Simulation summary

According to r2SCAN+rVV10, the reaction SiH2Cl2(g) → SiH2Cl* + Cl* (dissociative adsorption; SiH2Cl goes to the P atom and Cl to the Si atom) at the two atoms of one dimer (bare Si and bare P) on hydrogen-passivated (2×1) reconstruction of the silicon (001) surface, outside the reaction site (2.36 nm² surface cell) has a d(Si–P) at the TS (bond formed) of 2.47 Å, a d(Cl–Si) at the TS (bond formed) of 2.30 Å, a TS bond length of the Si–Cl bond that is cleaved of 2.39 Å and a lower bound on the imaginary frequency of the transition state of 143 cm⁻¹.